DFT results

[PBEsol] SrMg2O3 (Immm, no. 71): modulus of rigidity (Hill average) = 72.68 GPa, Hill-averaged Young's modulus = 181.5 GPa, ν_VRH = 0.248, polycrystalline longitudinal elastic wave velocity vl = 7.198 km/s, shear sound speed (polycrystalline) = 4.164 km/s
[PBEsol] CaGa2Se2Te2 (Cccm, no. 66): modulus of rigidity (Hill average) = 15.96 GPa, Hill-averaged Young's modulus = 41.32 GPa, ν_VRH = 0.294, polycrystalline longitudinal elastic wave velocity vl = 3.275 km/s, shear sound speed (polycrystalline) = 1.768 km/s
[MACE-MPA-0 (machine-learned potential)] MgHfO3 (R-3): modulus of rigidity (Hill average) = 73.58 GPa, Hill-averaged Young's modulus = 188.5 GPa, elastic stiffness coefficient c11 = 276.0 GPa, elastic stiffness coefficient c12 = 114.4 GPa, elastic stiffness coefficient c13 = 76.84 GPa, elastic stiffness coefficient c33 = 218.5 GPa
[PET-MAD-S 1.6 (machine-learned potential)] ordered Ta0.75Nb0.25W (Cmmm, no. 65): modulus of rigidity (Hill average) = 58.33 GPa, Hill-averaged Young's modulus = 157.8 GPa, ν_VRH = 0.352, polycrystalline longitudinal elastic wave velocity vl = 3.896 km/s, shear sound speed (polycrystalline) = 1.860 km/s, Debye temperature derived from elastic moduli = 242.8 K
[PET-OMat-S (machine-learned potential)] NiCu2In (P4/mmm): modulus of rigidity (Hill average) = 45.02 GPa, Hill-averaged Young's modulus = 121.1 GPa, elastic stiffness coefficient c11 = 161.6 GPa, elastic stiffness coefficient c12 = 124.3 GPa, elastic stiffness coefficient c13 = 106.3 GPa, elastic stiffness coefficient c33 = 172.0 GPa
[PET-MAD-S 1.6 (machine-learned potential)] Al5N2AsSb2 (Cm, no. 8): modulus of rigidity (Hill average) = 46.63 GPa, Hill-averaged Young's modulus = 119.1 GPa, ν_VRH = 0.277, polycrystalline longitudinal elastic wave velocity vl = 5.911 km/s, shear sound speed (polycrystalline) = 3.282 km/s, Debye temperature derived from elastic moduli = 411.8 K
[PET-OMat-S (machine-learned potential)] HgCdSn2Sb4 (I-4, no. 82): modulus of rigidity (Hill average) = 12.47 GPa, Hill-averaged Young's modulus = 33.65 GPa, elastic stiffness coefficient c11 = 46.34 GPa, elastic stiffness coefficient c12 = 33.07 GPa, elastic stiffness coefficient c13 = 32.70 GPa, elastic stiffness coefficient c33 = 45.28 GPa
[PET-OMAD-S (machine-learned potential)] α-PbF2: modulus of rigidity (Hill average) = 14.69 GPa, Hill-averaged Young's modulus = 39.88 GPa, energy difference ΔE with respect to the fluorite structure = 12.36 meV atom⁻¹, ν_VRH = 0.357, polycrystalline longitudinal elastic wave velocity vl = 2.772 km/s, shear sound speed (polycrystalline) = 1.306 km/s; vs expt.: PbF2 (fluorite, Fm-3m): longitudinal speed of sound = 3.431 km/s (300 K, Hill average of single-crystal elastic constants, ultrasonic pulse), transverse speed of sound = 1.717 km/s (300 K, Hill average of single-crystal elastic constants, ultrasonic pulse); PbF2 (phase not stated): Young's modulus = 59.8 GPa; PbF2 (β, Fm-3m): shear modulus = 22.7 GPa, Poisson's ratio = 0.33
[r2SCAN] Mn3FeNi2Al6 (Cmmm, no. 65) (remark: doubtful): modulus of rigidity (Hill average) = 87.81 GPa, Hill-averaged Young's modulus = 208.7 GPa, highest Gamma-point phonon wavenumber of the calculated cell = 371.8 cm-1, alloy formation enthalpy from the P4/mmm parent compounds MnFeAl2 and MnNiAl2 = 0.175 meV atom⁻¹, ν_VRH = 0.188, polycrystalline longitudinal elastic wave velocity vl = 6.438 km/s
[MACE-MPA-0 (machine-learned potential)] Na2GaAlO4 (I-4, no. 82): modulus of rigidity (Hill average) = 35.73 GPa, Hill-averaged Young's modulus = 92.23 GPa, elastic stiffness coefficient c11 = 139.6 GPa, elastic stiffness coefficient c12 = 41.71 GPa, elastic stiffness coefficient c13 = 63.38 GPa, elastic stiffness coefficient c33 = 72.94 GPa
[PET-OMat-S (machine-learned potential)] SrCaMgS3 (C2/c, no. 15): modulus of rigidity (Hill average) = 35.20 GPa, Hill-averaged Young's modulus = 87.44 GPa, ν_VRH = 0.242, polycrystalline longitudinal elastic wave velocity vl = 5.896 km/s, shear sound speed (polycrystalline) = 3.439 km/s, Debye temperature derived from elastic moduli = 398.9 K
[PBEsol] pseudocubic Si3P4 (P-43m, no. 215): modulus of rigidity (Hill average) = 56.59 GPa, Hill-averaged Young's modulus = 135.6 GPa, elastic stiffness coefficient c11 = 129.9 GPa, elastic stiffness coefficient c12 = 47.32 GPa, elastic stiffness coefficient c44 = 69.88 GPa, ν_VRH = 0.198
[MACE-MPA-0 (machine-learned potential)] RuAgZnSn (F-43m, no. 216): modulus of rigidity (Hill average) = 22.43 GPa, Hill-averaged Young's modulus = 63.18 GPa, elastic stiffness coefficient c11 = 125.3 GPa, elastic stiffness coefficient c12 = 110.3 GPa, elastic stiffness coefficient c44 = 44.86 GPa, ν_VRH = 0.409
[EAM (force field)] NiCuAl2 (P-6m2, no. 187) (remark: doubtful: it relaxed to a cell whose proportions differ from the given one's by over 8%): modulus of rigidity (Hill average) = 23.28 GPa, Hill-averaged Young's modulus = 63.19 GPa, elastic stiffness coefficient c11 = 116.2 GPa, elastic stiffness coefficient c12 = 70.02 GPa, elastic stiffness coefficient c13 = 47.14 GPa, elastic stiffness coefficient c33 = 107.2 GPa
[PBEsol] CuAlSnTe4 (I-4, no. 82): modulus of rigidity (Hill average) = 18.10 GPa, Hill-averaged Young's modulus = 45.46 GPa, elastic stiffness coefficient c11 = 46.62 GPa, elastic stiffness coefficient c12 = 23.26 GPa, elastic stiffness coefficient c13 = 22.98 GPa, elastic stiffness coefficient c33 = 47.95 GPa
[PET-MAD-S 1.6 (machine-learned potential)] CdMg3SeTe3 (P3m1, no. 156): modulus of rigidity (Hill average) = 11.02 GPa, Hill-averaged Young's modulus = 30.18 GPa, elastic stiffness coefficient c11 = 54.09 GPa, elastic stiffness coefficient c12 = 31.78 GPa, elastic stiffness coefficient c13 = 27.46 GPa, elastic stiffness coefficient c33 = 63.93 GPa